DFT results

substrate-free Hf<sub>0.5</sub>Zr<sub>0.5</sub>O<sub>2</sub> film with a thickness of 8 cation layers, cut parallel to the (110) plane of the polar Pca21 crystal, alternating hafnium and zirconium planes, polar along c, strained -3% in both in-plane directions, both faces bare by r2SCAN+rVV10 (remark: not checked against measurements; it may have no barrier to the lower form; only metastable) => mean cation–O bond length for 2-coordinate O at the surface 2.01 Å, ⟨q<sub>Bader</sub>⟩ of surface O_2c -1.27 e, mean cation–O bond length for 3-coordinate O at the surface 2.08 Å, ⟨q<sub>Bader</sub>⟩ of surface O_3c -1.30 e
a free-standing (110) film of 8 cation layers cut from monoclinic (P21/c) HfO2, 1×2 cell, bare by r2SCAN+rVV10 (remark: not checked against measurements) => mean cation–O bond length for 2-coordinate O at the surface 1.98 Å, ⟨q<sub>Bader</sub>⟩ of surface O_2c -1.25 e, mean cation–O bond length for 3-coordinate O at the surface 2.10 Å, ⟨q<sub>Bader</sub>⟩ of surface O_3c -1.31 e
substrate-free ZrO<sub>2</sub> film with a thickness of 4 cation layers, cut parallel to the (001) plane of the polar Pca21 crystal, c is the polar axis, no adsorbates, in-plane lattice allowed to relax, areas and surface polarity labels refer to the as-cut slab by r2SCAN+rVV10 (remark: not checked against measurements; the film left that phase as it relaxed, and what it became depends on the search) => average bond length of 2-fold coordinated O at the negative polar surface 1.98 Å, average Bader charge of O bonded to 2 cations at the negative polar face -1.24 e, average bond length of 4-fold coordinated O at the negative polar surface 2.23 Å, average Bader charge of O bonded to 4 cations at the negative polar face -1.38 e